| Crystal | Symmetry | Case | Functional | Remark | d_min(Zn-Se) at the Zn core [Å] | Length of the most extended zinc–selenium bond at the zinc core [Å] |
|---|---|---|---|---|---|---|
| ZnSe (zinc monoselenide) | F-43m | Shockley partial with its Burgers vector at 90° to the dislocation line, Burgers vector 1/6⟨112⟩, line along ⟨110⟩, glide plane (111), core structure: glide set, unreconstructed, dipole array with cores 19 Å apart | DFT-r2SCAN | not checked against measurements | 2.34 | 2.64 |